Computed values

Formula; Space group; Case; Functional; Result
(100) tetragonal UPt6Pb surface; P4/mmm, #123; -; RPBE; "DFT (RPBE) adsorption energy for H* -0.30 eV; DFT (RPBE) adsorption energy for S* -1.17 eV; DFT-RPBE ΔΔE_ads(H − S) 0.88 eV"
Mo2CoAs3; Pnma; (301) surface; RPBE; "DFT (RPBE) adsorption energy for H* -0.65 eV; DFT (RPBE) adsorption energy for Cl* -1.62 eV; DFT-RPBE ΔΔE_ads(H − Cl) 0.97 eV"